Calculated properties

Calculations on a Mo atom (bonded to 2 O and 2 Cl, and to 2 Pt of the surface) of intact adsorbed MoO2Cl2 on bare Pt(111) slab (θ = 0.94 nm⁻²) with PBEsol ΔSCF on r²SCAN+rVV10 geometries (remark: its lab check passed, but had no case like this; partly dissociated, with a bond stretched by over 18%; its calibration, in a metal, may not carry over; less sure for a transition metal in a compound) yield a BE(Mo 3d5/2) relative to the Fermi edge with single-line experimental calibration of 229.57 eV. Calculations on a carbon-vacancy complex (CGe–VGe) in diamond-cubic germanium (Fd-3m) (at the measured lattice, charge -3, spin 1/2, about Cs symmetry, nucleus: Ge with 4 Ge at 2.44 to 2.48 Å, 3.55 Å from the atom with the most spin) with PBEsol on HSE06 geometries yield a Voronoi atomic spin population ρ of 0.030 electrons. Calculations on a zero-bias MIM junction of FE Hf0.5Zr0.5O2(111) (Pca2_1) with Ru(0001) on both sides (6 cation planes thick, ordered alloy, hcp Ru strained to fit the film, abrupt single-domain model, polarization counted from cubic fluorite, polarized from bottom to top, with one O vacancy just under cation plane 6 from the bottom (by its place in the cubic fluorite), on a site that is fourfold in the bulk, one per 45 Å², neutral cell) with PBEsol with a finer k-mesh on r²SCAN+rVV10 geometries (remark: not checked against measurements; the vacancy moved to another sort of site, and these values are for that one) yield an uncorrected vacancy formation energy referenced to O2 at 0 K of 3.79 eV. With transition-state theory with Eckart tunneling on r²SCAN-D4//ωB97X-D3(BJ), we obtain for the gas-phase protolysis SiH2FI + HF → SiH2F2 + HI (remark: the same calculation in ωB97M-V missed its lab check on rates) a log₁₀[k_∞(100 °C)/(cm³ molec⁻¹ s⁻¹)] of -23.5, a log₁₀[k_∞(200 °C)/(cm³ molec⁻¹ s⁻¹)] of -21.3, a log₁₀[k_∞(300 °C)/(cm³ molec⁻¹ s⁻¹)] of -19.8 and a log₁₀[k_∞(400 °C)/(cm³ molec⁻¹ s⁻¹)] of -18.7. With PBEsol on HSE06 geometries, we obtain for a copper–magnesium defect pair (CuZn–MgZn) in wurtzite zinc monoxide (P6_3mc) (charge 0, spin 1/2, about C1 symmetry, nucleus: O with 4 Zn at 1.97 to 1.98 Å, 4.94 Å from the atom with the most spin) a ¹⁷O isotropic hyperfine coupling constant of -1.61 MHz, an axial component of the ¹⁷O hyperfine tensor, (A∥ − A_iso)/2 of -1.81 MHz, a nuclear quadrupole coupling constant of ¹⁷O of -0.40 MHz and a Voronoi atomic spin population ρ of 0.010 electrons. Calculations on an O atom (neighbours Zn at 2.08 Å (which has 4 O), In at 2.11 Å (4 O), In at 2.11 Å (5 O), In at 2.35 Å (6 O); 1.98 Å from the defect) at an O vacancy (charge +2; the missing O was bonded to 2 In and 2 Zn; nearest metals Zn at 2.1 Å, In at 2.3 Å, In at 2.3 Å, Zn at 2.4 Å and Zn at 3.5 Å) in amorphous In-Ga-Zn-O (In:Ga:Zn = 2:1:3) with LAK with a full core hole on r²SCAN geometries (remark: such values missed their lab check; a learned potential made the glass) yield a chemical shift of the O K absorption edge onset vs. the same atom with the defect absent of -0.38 eV and a change in oxygen K-edge X-ray absorption centroid energy from that of the same atom without the defect of -0.04 eV. With RPBE//rev-vdW-DF2, we obtain for CH2C(CH2)NH* → CH2C(CH2)N* + H* on the Al-terminated NiAl(100) surface an E_a from the adsorbed reactant of 1.29 eV. With PBEsol on HSE06 geometries, we obtain for Al on Hf's site next to W on Hf's site in HfZrO4 (Pc) (polar orthorhombic phase, Hf and Zr in alternate (001) planes, charge -2, spin 3/2, about C1 symmetry, nucleus: Zr with 7 O at 2.04 to 2.24 Å, 3.39 Å from the atom with the most spin) (remark: not checked against measurements) a C_Q(⁹¹Zr) of 16.5 MHz. Calculations on gaseous TeHPh (name: hydrido(phenyl)tellurium) with binary-encounter-Bethe (BEB) theory on G0W0 levels//ωB97X-D3(BJ) (remark: not checked against measurements) yield a total electron impact ionisation cross-section at 10 eV of 0.823 Å², a total electron impact ionisation cross-section at 12 eV of 2.28 Å², a total electron impact ionisation cross-section at 15 eV of 4.96 Å², a total electron impact ionisation cross-section at 20 eV of 9.38 Å², a total electron impact ionisation cross-section at 30 eV of 15.3 Å² and a total electron impact ionisation cross-section at 50 eV of 19.5 Å². With DFT-HSE06, we obtain for a gallium–nitrogen defect pair (GaZr–NO) in monoclinic zirconium(IV) oxide (ground-state structure at each charge state q) (remark: the supercell may bias an open shell's anisotropy; not checked against measurements) a linear strain dependence of the formation energy under in-plane biaxial tension on (001), defect charge +3, Fermi level pinned at the valence band edge of -56 meV/% and a slope of defect formation energy vs. tensile strain, uniaxial stress along [100], charge +3, Fermi level at the valence band edge of -6 meV/%. With DFT-PBEsol, we obtain for a single Si adatom on Zr(0001) an adatom–surface-atom exchange energy of -0.503 eV. Calculations on an O atom (bonded to 1 In and 2 Ga; 2.94 Å from the defect) at an O vacancy holding one H (charge -1; as H on metal; the missing O was bonded to 3 In; nearest metals In at 1.8 Å, In at 2.3 Å, In at 2.5 Å, Zn at 2.9 Å and Ga at 3.0 Å) in amorphous In-Ga-Zn-O (In:Ga:Zn = 2:3:1) with DFT-r2SCAN (remark: such values missed their lab check; a learned potential made the glass; metals trap two of the electrons, and in HSE06 such forms are almost never as stable as charge +1) yield a NQCC C_Q for ¹⁷O of 5.99 MHz and a quadrupole asymmetry parameter η of 0.15. With optB88-vdW//rev-vdW-DF2, we obtain for the reaction Mo(CH2CHCHCH2)3(g) + 3 H2(g) → Mo(s) + 6 C2H4(g) (remark: this method missed its lab check, putting depositions too far uphill) an electronic reaction energy ΔE_r of 0.11 eV, a reaction free energy at 200 °C with each gas at 1 bar of -1.90 eV, a reaction free energy at 300 °C with each gas at 1 bar of -2.37 eV and a reaction free energy at 400 °C with each gas at 1 bar of -2.83 eV. With DFT-r2SCAN, we obtain for α-phase Ga2O3 (space group R-3c) with 3.12% of the Ga atoms replaced by Sn (1.3×10²¹ cm⁻³) (host at its undoped r2SCAN lattice constants, with an ordered array of neutral impurities) (remark: not checked against measurements) a spin-orbit-induced change in the band-filling energy E_F − E_c of the undoped host at equivalent rigid-band electron doping of 0.000 eV. Calculations on a Si dangling bond (backed by two Si and one Ge, a centre of the Pb family) with added F near the interface of SiO2 on pseudomorphic Si0.5Ge0.5(001) with the in-plane lattice constant of Si (0.9 Å deep in Si0.5Ge0.5, measured from interface 1) with TASK (remark: one site in one model; one charge is only metastable; a lower structure may be missing; the passivant doesn't stay bonded at the defect; the defect moves or rebonds away from this site; its rebonding leaves an atom further out short of a bond; the same calculation in HSE06 missed its lab check) yield a 0/-1 trap level above the Si0.5Ge0.5 valence band edge of 2.25 eV. With DD-PBE0 on r²SCAN geometries, we obtain for Al interstitial in hydrogenated amorphous silicon (a-Si:H, 10 at.% H) (q = +1, mean over supercells) (remark: not checked against measurements; a learned potential made the glass; an electronic state is unsure; a saddle is unconfirmed; may be too low, as a lower state was found; a lower path may be missing) a barrier for 10 Å migration out of its deepest site of 1.70 eV.